Computed values

monoclinic HfO2(001) hydroxylated to 7.6 bridged OH groups/nm², surface Hf atom (bonded to 6 O, and to Cl of the adsorbate; 1.1 Å below the adsorbate-free surface's top heavy atom; one of 2 alike) beside reacted AlCl3 (split into AlCl2 (on Hf and O) and Cl (on Hf)), coverage 0.95 per nm²
functional: HSE06 ΔSCF on r²SCAN+rVV10 geometries
remark: its lab check passed, but had no case like this; its calibration, in a metal, may not carry over; other products may be lower; less sure for a transition metal in a compound
core-level Hf 4f7/2 binding energy (from the vacuum level of the adsorbate-free surface, calibrated to one measured line): 21.34 eV